| compound | space group | method | result | observed |
|---|---|---|---|---|
| LaAcI2Br4 | Pm | r2SCAN, of the electrons alone | birefringence magnitude 0.101; refr. index 2.072 | - |
| Tl3NbTe4 | I-43m | r2SCAN, of the electrons alone, at long wavelengths | birefringence magnitude 0.000; refr. index 3.127 | - |
| TaO2(ClO2) | P2 | r2SCAN, of the electrons alone, at long wavelengths | birefringence magnitude 0.337; refr. index 2.016 | - |
| Ca2CdAs2 | Cmc2_1 | r2SCAN, of the electrons alone, at long wavelengths | birefringence magnitude 0.092; refr. index 3.040 | - |
| AlSiP | Imm2 | HSE06, of the electrons alone, at long wavelengths | birefringence magnitude 0.092; refr. index 3.000 | - |
| KLiP2O6 | P2_1/c | r2SCAN, of the electrons alone, at long wavelengths | birefringence magnitude 0.018; refr. index 1.513 | - |
| SiO2 | Cc | r2SCAN, of the electrons alone, at long wavelengths | birefringence magnitude 0.004; refr. index 1.481 | size of the birefringence 0.004 (tridymite (monoclinic), at 589 nm), refractive index 1.47 (tridymite, at 589 nm, average over directions) |
| K2Na2Se3S3 | P1 | r2SCAN, of the electrons alone, at long wavelengths | birefringence magnitude 0.838 | - |
| CuBO2 | R-3m | HSE06, of the electrons alone, at long wavelengths | birefringence magnitude 0.385; refr. index 2.555 | - |
| PbC4O4 | I4/mcm | r2SCAN, of the electrons alone, at long wavelengths | birefringence magnitude 0.357; refr. index 2.109 | - |
| KB2PO6 | Pna2_1 | r2SCAN, of the electrons alone, at long wavelengths | birefringence magnitude 0.053; refr. index 1.504 | - |
| SrS5O16 | P1 | r2SCAN, of the electrons alone, at long wavelengths | birefringence magnitude 0.080; refr. index 1.532 | - |
| Cs2NaSc3Hf2S10 | Cm | r2SCAN, of the electrons alone, at long wavelengths | birefringence magnitude 0.509; refr. index 2.253 | - |
| K2PtS2 | Immm | r2SCAN, of the electrons alone, at long wavelengths | birefringence magnitude 0.847; refr. index 2.240 | - |
| ZnMoO4 | P2/c | r2SCAN, of the electrons alone | birefringence magnitude 0.232; refr. index 2.345 | - |
| α-MgH2 | P42/mnm | HSE06, of the electrons alone, at long wavelengths | birefringence magnitude 0.010; refr. index 1.915 | refractive index 1.96 (at 589 nm, greatest principal value) |
| K2Li2Be3F10 | P2_12_12 | r2SCAN, of the electrons alone, at long wavelengths | birefringence magnitude 0.016; refr. index 1.292 | - |
| Tl2WO4 | P-3m1 | r2SCAN, of the electrons alone, at long wavelengths | birefringence magnitude 0.007; refr. index 2.045 | Tl2WO4 (phase not stated): refractive index 2.08 (at 589 nm) |
| Tl3SrCl5 | Cm | r2SCAN, of the electrons alone | birefringence magnitude 0.045; refr. index 1.997 | - |
| Pb2SBr2 | P-3m1 | r2SCAN, of the electrons alone, at long wavelengths | birefringence magnitude 0.427; refr. index 2.531 | - |
| TlTaOI4 | C2/m | r2SCAN, of the electrons alone, at long wavelengths | birefringence magnitude 0.420; refr. index 2.669 | - |
| Al2TaO4(PO4) | P2221 | r2SCAN, of the electrons alone, at long wavelengths | birefringence magnitude 0.014; refr. index 1.529 | - |
| CuGaSi2As4 | I-4 | r2SCAN, of the electrons alone, at long wavelengths | birefringence magnitude 0.053; refr. index 3.650 | - |
| PbBrCl3 | P21/m | r2SCAN, of the electrons alone, at long wavelengths | birefringence magnitude 0.689; refr. index 2.073 | - |
| Hg2MoTe2O8 | C2/c | HSE06, of the electrons alone, at long wavelengths | birefringence magnitude 0.298; refr. index 1.715 | - |
| ferruccite (NaBF4) | - | HSE06, of the electrons alone, at long wavelengths | birefringence magnitude 0.007; refr. index 1.300 | refractive index 1.3012 (orthorhombic, at 589 nm, middle principal value) |
| β-B2O3 | - | r2SCAN, of the electrons alone, at long wavelengths | birefringence magnitude 0.030; refr. index 1.703 | B2O3 (amorphous): refractive index 1.485 (at 589 nm); B2O3 (hexagonal, P3121): size of the birefringence 0.033 |
| LiSrSb | Pnma | r2SCAN, of the electrons alone, at long wavelengths | birefringence magnitude 0.051; refr. index 2.920 | - |
| Li8SnO6 | R-3 | r2SCAN, of the electrons alone, at long wavelengths | birefringence magnitude 0.020; refr. index 1.749 | - |
| KCaBr3 | Cmcm | r2SCAN, of the electrons alone | birefringence magnitude 0.022; refr. index 1.714 | - |
| CsI2O5F | Cm | r2SCAN, of the electrons alone, at long wavelengths | birefringence magnitude 0.289; refr. index 1.772 | - |
| RbKPdTe2 | Pmmn | r2SCAN, of the electrons alone, at long wavelengths | birefringence magnitude 1.307; refr. index 2.617 | - |